{"compound": "HfZr2N3 (hafnium zirconium nitride)", "space_group": "P-3m1, no. 164", "system": "niobium at the zirconium position (Nb_Zr), sublattice concentration 1/8", "method": "r2SCAN", "cell parameter a [Å]": 3.215, "unit-cell edge length c [Å]": 7.891, "mean distance between the dopant and its 6 nearest neighbours [Å]": 2.309, "relative change in volume per atom [%]": -0.902}
{"compound": "HfNbO4 (hafnium niobium oxide)", "space_group": "P-4m2, no. 115", "system": "yttrium at the hafnium position (Y_Hf), sublattice concentration 1/4", "method": "PBEsol", "cell parameter a [Å]": 3.556, "unit-cell edge length c [Å]": 5.114, "mean distance between the dopant and its 4 nearest neighbours [Å]": 2.238, "relative change in volume per atom [%]": 2.308}
{"compound": "Ga2Al2GeO8", "space_group": "C2/m, no. 12", "method": "r2SCAN", "cell parameter a [Å]": 11.92, "b lattice parameter [Å]": 2.943, "unit-cell edge length c [Å]": 9.283}
{"compound": "RuCoGeSi", "system": "film, in (100) orientation,, ~14 Å thick, indexed on the ordered crystal's axes", "method": "PBEsol", "cell parameter a [Å]": 4.647, "b lattice parameter [Å]": 4.678, "mean distance to the closest neighbouring atom [Å]": 2.326, "vertical height h between the lowest and highest atoms [Å]": 12.87}